Simulation summary

PET-OMAD-S (machine-learned potential) gives tetragonal AuRhZr [I4mm, No. 107] a shear modulus (Hill average) of 35.24 GPa, a Young's modulus (Hill average) of 98.61 GPa, an elastic constant C11 of 188.7 GPa, an elastic constant C12 of 181.6 GPa, an elastic constant C13 of 125.9 GPa and an elastic constant C33 of 224.1 GPa.

r2SCAN gives the Pt_Ni defect in monoclinic Al4Cu2NiRh [C2, No. 5] (1/4 substitution) a substitution energy of -0.69 eV.

SG4 gives the (100) face of monoclinic Nb4Ti [C2/m, No. 12] (6.7-Å-thick slab) a work function of 3.62 eV.

rMS-RPBEl predicts that the (010) face of orthorhombic B4HfNb2 [Immm, No. 71] (8.3-Å-thick slab) has a density of states within about 0.2 eV of the Fermi level of 0.547 states/eV per atom.

LDA predicts that the (001) face of cubic Al12Ni [Im-3, No. 204] (3.7-Å-thick slab) (remark: doubtful: it includes the strain energy of another functional's geometry) has a surface energy of 1.15 J/m2.

HSE06 predicts that Cd2Zn3S2Te3 [R3m] has a formation energy of -0.65 eV/atom.

EAM (force field) predicts that W2Al [P-3m1] has a bulk modulus of 207 GPa.

PBEsol predicts that the (101) face of tetragonal Gd2O2Te [I4/mmm, No. 139] (3.7-Å-thick slab) has a surface energy of 0.82 J/m2.

PET-OMat-S (machine-learned potential) predicts that the v_Se^× defect (site 6 of 6) in trigonal Cd5Se6Zn [P3m1, No. 156] (36-atom cell, chemical potentials of the pure elements) has a formation energy of 2.64 eV.

r2SCAN gives Zn substituting for Ga in LaRhGa [P4/nmm] (1 in 8) a substitution energy of 0.80 eV.

HSE12s gives the (100) face of orthorhombic AlAuLa [Imm2, No. 44] (9.2-Å-thick slab) a density of states within about 0.2 eV of the Fermi level of 0.740 states/eV per atom.

LDA predicts that the (10-10) face of trigonal BaSr [P-3m1, No. 164] (3.7-Å-thick slab) (remark: doubtful: it includes the strain energy of another functional's geometry) has a surface energy of 0.42 J/m2.

PBEsol gives the Nb_Ni^× defect in tetragonal Nb2NiPt [I4/mmm, No. 139] (cell size N_atoms = 36) a density of states within about 0.4 eV of the Fermi level of 0.778 states/eV per atom.

PBEsol gives Ca substituting for Zr (12-fold site) in Zr5Te4 [I4/m] (1 in 15) a density of states within about 0.4 eV of the Fermi level of 0.696 states/eV per atom.

PBEsol gives the (100) surface of PdAg3 [Pmmn] (9.3 Å film) a work function of 4.77 eV.

HISS predicts that the (001) face of monoclinic C3Ti2W2 [C2/m, No. 12] (15.4-Å-thick slab) has a density of states within about 0.2 eV of the Fermi level of 0.273 states/eV per atom.